Compound & Space group & System & Theory & Result \\
\hline
CaLa₂Cu₉ & R3̄m & - & r²SCAN & Ca-3d N(EF) per eV per Ca atom 0.34; La-5d N(EF) per eV per La atom 0.97; La-4f N(EF) per eV per La atom 0.13; Cu-3d N(EF) per eV per Cu atom 0.075 \\
C15H17NO5S2 & P21 & - & r2SCAN+rVV10 & nearest-neighbour H–O distance 0.98 angstrom; nearest-neighbour H–N distance 1.02 angstrom; nearest-neighbour C–H distance 1.08 angstrom; nearest-neighbour C–O distance 1.22 angstrom; closest C–C contact distance 1.36 angstrom; nearest-neighbour O–S distance 1.50 angstrom \\
Sr₆PtAu₂ & Pnnm & - & r²SCAN & density of electronic states at εF 0.36 per eV per atom \\
PrRu4B4 & I41/acd & - & r²SCAN & Pr-5d N(EF) per eV per Pr atom 0.46; Ru-4d N(EF) per eV per Ru atom 1.25; B-2p N(EF) per eV per B atom 0.22 \\
LaCu4Al & Cmmm & - & r²SCAN & abs. cross section per particle volume (small sphere in water, 400–700 nm) 26 μm²/μm³; abs. cross section per particle volume (small sphere in water, 700–1350 nm) 3.4 μm²/μm³ \\
Sc2HfZrO & P4/mmm & - & r²SCAN & plasma energy ħω_p 2.50 eV; root-mean-square Fermi velocity 2.41 ×10⁵ m/s; ρ0 × λ 21.9 ×10⁻¹⁶ Ω m²; lowest free-carrier plasma energy 2.37 eV; maximum plasma frequency 2.74 eV; ρ0λ along the best axis 20.9 ×10⁻¹⁶ Ω m² \\
Ca₂PdF₆ & Cmce & - & r²SCAN & Pugh's ratio B/G 2.27; longitudinal sound velocity 5.75 km/s; shear wave velocity 3.03 km/s; average sound velocity 3.39 km/s; Debye temperature TD 424 K; minimum lattice thermal conductivity 1.2 W/mK \\
Ba₂CaSi₄B₂O₁₄ & I4̄2m & - & r²SCAN & density-of-states mass of conduction electrons 0.55 m0; effective DOS Nc (T = 300 K) 1e+19 per cm³; gap to the next-higher conduction band 0.70 eV; density of states effective mass of holes 20 m0; effective density of states in the valence band at 300 K 2.2e+21 per cm³; energy separation between the two highest valence bands 0.05 eV \\
Pd₄Al₃ & R3̄ & - & r²SCAN & volume 14 Å³/atom \\
C₁₂H₁₄AgF₆N₆Sb & C2/c & 121Sb Mössbauer spectrum & r2SCAN+rVV10 & Sb IS vs. InSb 9.85 mm/s; signed quadrupole coupling constant (QCC) of Sb -0.99 mm/s; principal component of the electric field gradient at the antimony site 2.25 ×10²¹ V/m²; asymmetry parameter η of the Sb EFG tensor 0.53 \\
Ta6MoCr & I4/mmm & - & r²SCAN & elastic modulus c11 284 GPa; elastic modulus c12 145 GPa; elastic modulus c13 151 GPa; elastic modulus c33 292 GPa; elastic modulus c44 76.0 GPa; elastic modulus c66 71.3 GPa \\
Ba₂RhPd & P2₁/m & - & r²SCAN & nearest-neighbour Rh–Pd distance 2.59 angstrom; nearest-neighbour Ba–Rh distance 2.94 angstrom \\
Li8PbSn2 & R-3m & - & r²SCAN & N(EF) including spin-orbit coupling 0.19 per eV per atom \\
Rb₂Sc₂NpS₆ & C2/m & - & r2SCAN+rVV10 shifted to the HSE06 gap & RI (long-wavelength limit) 2.16; high-frequency dielectric constant 4.66; refractive index n (λ = 589 nm) 2.26; long-wavelength birefringence 0.179; Δn at 589 nm 0.224; Abbe value 15 \\
RbKCuCl₄ & P2₁/m & - & r2SCAN+rVV10 & enthalpy of formation -1.6 eV per atom \\
AuGaSi & C2/m & - & r²SCAN & closest Si–Si contact distance 2.34 angstrom; nearest-neighbour Au–Si distance 2.47 angstrom; nearest-neighbour Au–Ga distance 2.60 angstrom \\